With rev-vdW-DF2, we obtain for the CH3CHO + O → CH2CHO + OH reaction with all species adsorbed on Mo(110) (remark: not checked against measurements) a ΔE of reaction with adsorbates at infinite separation of 0.60 eV.
With r2SCAN+rVV10//rev-vdW-DF2, we obtain for the reaction CH3N* → CH2N* + H* on Ru(10-15) (remark: not checked against measurements) a ΔE of reaction with adsorbates at infinite separation of -0.40 eV.
Calculations on cyclo[CCCH2CH2CHCHCH2CH]* + O* → cyclo[CCCH2CH2CCHCH2CH]* + OH* on Rh(211) with RPBE//rev-vdW-DF2 (remark: not checked against measurements) yield a ΔE of reaction with adsorbates at infinite separation of 0.35 eV.
Calculations on the reaction O-Hf(NEtMe)3* + MeNH2 → O-Hf(NHMe)(NEtMe)2* + HNEtMe (co-reactant's ligand exchange; following O-H* + Hf(NEtMe)4 → O-Hf(NEtMe)3* + HNEtMe; the grafted Hf is bonded to one O and one OH of the surface) on alpha-cristobalite SiO2 (101) surface, single silanol coverage 4.9 /nm² (surface cell area 1.63 nm²) with rev-vdW-DF2//r2SCAN+rVV10 (remark: not checked against measurements; other bonds change too) yield an E(separated products) − E(separated reactants) of -1.15 eV and a reaction energy from separated reactants to adsorbed products, before desorption of -0.70 eV.